First-principles data

crystal, space group, system, method, theoretical band gap [eV], measured
BN, #42, "+3% biaxial strain in the (010) plane, other dimensions held", mBJ, 4.84, "unstrained BN (hexagonal, P63/mmc): band gap 5.9 eV (direct)"